Ba3SiO (space group Pnma) by r2SCAN+rVV10 → shear modulus 23 GPa, Young's modulus 59 GPa
LiAg2F6 (space group Pc) by r²SCAN → bulk modulus 58 GPa
KTlGe2Te3 (space group P213) by r2SCAN+rVV10 → density 5.59 g/cm³, energy above competing phases 100 meV/atom, cohesive energy 3.02 eV/atom
potassium vanadium molybdenum oxide KVMoO6 (space group Cm) by r2SCAN+rVV10 → formation energy -2.35 eV/atom
Sc3Se3S (space group Pm-3m) by r2SCAN+rVV10 → magnetic moment 0.00 μB/atom
Na2Zr2As2O (space group I4/mmm) by r²SCAN → density 4.53 g/cm³, energy above competing phases 87 meV/atom, cohesive energy 4.61 eV/atom, states at Fermi level 0.36 per eV per atom
Bi2Mg9Te6 (space group I213) by r2SCAN+rVV10 → volume 31.6 Å³/atom
PdGeAs2 (space group Pmc21) by r2SCAN+rVV10 → volume 19.4 Å³/atom